{"formula": "F impurity at the bcc-Mo Σ13(510)[001] STGB", "case": "solute at its minimum-energy site, area per solute 0.76 nm²", "xc": "r2SCAN", "nearest Mo neighbour distance from the F solute [angstrom]": 2.11, "Bader charge of solute F [e]": -0.82, "Voronoi volume of the F solute [Å3]": 14.6}